Compound  System  Method  Remark  Result
clean InAs(110)  reaction Bi(CH3)3(g) → Bi(CH3)2* + CH3* (dissociative adsorption; Bi(CH3)2 goes to the As atom and CH3 to the In atom) at two bonded surface atoms (bare In and bare As), 1.57 nm² cell  rev-vdW-DF2//r²SCAN+rVV10  r2SCAN+rVV10 missed its lab check on barriers; a higher saddle may lie on the way; a lower path may exist  forward reaction barrier from the adsorbed state 1.33 eV; energy of the transition state above the separated reactants 0.65 eV; activation energy of the reverse reaction 1.67 eV; Ea,overall (largest energy increase from any state to a later one) 1.33 eV
amorphous In-Ga-Zn oxide (In:Ga:Zn = 5:1:3)  O atom (bonded to 3 In and 1 Zn at 2.04 to 2.21 Å), defect-free, quenched sample 6  r²SCAN  such values missed their lab check; a learned potential made the glass  ¹⁷O quadrupolar coupling constant C_Q 1.86 MHz; asymmetry parameter η of the electric field gradient tensor 0.39
CH3-functionalized α-cristobalite SiO2(101) with 4.9 Si–CH3 sites/nm²  F atom (in C4F6; bonded to C; F-C 1.31 Å; one of 3 alike) of reacted hexafluorobutadiene (turned into C5H3F6 (with CH3 from the slab, on Si)), coverage 0.61 per nm²  PBEsol ΔSCF on r²SCAN+rVV10 geometries  not checked against measurements; other products may be lower  F 1s core-level shift vs. the mean of the 6 F atoms bonded to C in gas-phase C4F6 -1.10 eV
Co(CO)2(NO) on Co/Si-terminated CoSi2(110)  -  rev-vdW-DF2  -  smallest bond length between N of the adsorbate and Si of the surface 1.80 Å; smallest bond length between O of the adsorbate and Si of the surface 1.74 Å; longest Co–C bond in the adsorbed species 1.96 Å
a-InZnO (In:Zn = 1:2)  O atom (neighbours Zn at 2.04 Å (which has 4 O), Zn at 2.08 Å (4 O), In at 2.19 Å (4 O), In at 2.20 Å (6 O); 2.49 Å from the defect) at an O vacancy (charge +2; the missing O was bonded to 4 In; nearest metals In at 2.4 Å, In at 2.4 Å, In at 2.5 Å, In at 2.7 Å and Zn at 3.0 Å), 1 eV broadening, energy scale calibrated to ZnO's measured peak  r²SCAN with a full core hole  such values missed their lab check; a learned potential made the glass; the structure isn't a minimum in HSE06  onset energy of the oxygen K-edge NEXAFS spectrum at the 0.25 Mb level 531.50 eV; absorption-weighted mean photon energy ⟨E⟩ at the O K edge from 528 to 548 eV 538.02 eV; oxygen K-edge absorption peak energy (1st of 2 peaks) 533.9 eV; E_peak (O K-edge XAS, 2nd of 2 peaks) 538.8 eV
tungsten selenide (WSe2)  selenium recoil atom, 2H polytype, bonded to 3 W, 150-atom cell at 0 K, at r2SCAN+rVV10's lattice, kicked about 3° off [0001], 47° from pointing at a bonded neighbour, on a line that passes 0.2 Å from the Se atom 3.3 Å ahead, one trajectory after a recoil of 42.8 eV  r²SCAN molecular dynamics  -  time of maximum potential energy 171.9 fs; distance between the recoiling atom and its original site at the time of maximum PE 2.55 Å; minimum Se–Se pair separation r_min attained in the simulation box 1.65 Å; minimum Se–W distance reached in the cell 1.84 Å; minimum W–W pair separation r_min attained in the simulation box 2.27 Å
corundum (Al2O3)  Ga–vacancy complex (Ga_Al–V_O), net spin 0 μB at charge +2 and 1 μB at charge +1, in a metastable form at charge +1  DD-r²SCAN  one charge is never the lowest (negative U)  (2+/+) CTL above the VBM 4.53 eV; (2+/+) CTL below the CBM 5.62 eV
antiparallel bilayer of CdI2-type ZnBr2 on GaSe sliding from AbbA BaC to AbbA CbA stacking  sites lettered from the bottom, anions in capitals, strained to a common lattice  LDA  not checked against measurements  peak interlayer shear stress (out of AbbA BaC stacking) 236 MPa